We ran optB88-vdW//rev-vdW-DF2 on CH<sub>3</sub>CHO(ads) on CoSi<sub>2</sub>(111) with Si termination (remark: the same calculation in rev-vdW-DF2 missed its lab check on binding energies) and found that its harmonic free energy of adsorption at 10 Pa (200 °C) is 0.31 eV, its harmonic free energy of adsorption at 10 Pa (300 °C) is 0.59 eV and its harmonic free energy of adsorption at 10 Pa (400 °C) is 0.87 eV.